{"compound": "ideal β-cristobalite silicon dioxide", "system": "+1.2% uniaxial strain along [111]", "method": "Vashishta (force field)", "ΔE vs. the undeformed cell [meV atom⁻¹]": 0.589, "stress along the uniaxial loading direction (positive for tension) [GPa]": 0.908}
{"compound": "TaCrN2", "space_group": "P4/mmm", "system": "+3% biaxial strain in the (001) plane", "method": "SevenNet-l3i5 (machine-learned potential)", "ΔE vs. the undeformed cell [meV atom⁻¹]": 23.57, "average in-plane normal stress (+ tensile, − compressive) [GPa]": 11.96}
{"compound": "PtPdSi2", "space_group": "Pmn21, #31", "system": "+3% biaxial strain in the (001) plane, other dimensions held", "method": "PET-OMAD-S (machine-learned potential)", "ΔE vs. the undeformed cell [meV atom⁻¹]": 28.58, "average in-plane normal stress (+ tensile, − compressive) [GPa]": 9.720}
{"compound": "Ni3Co5Fe8", "space_group": "P2/m, #10", "system": "-1.6% biaxial strain in the (001) plane", "method": "EAM (force field)", "remark": "doubtful: it relaxed to a cell whose proportions differ from the given one's by over 8%", "ΔE vs. the undeformed cell [meV atom⁻¹]": 2.783, "average in-plane normal stress (+ tensile, − compressive) [GPa]": -2.397}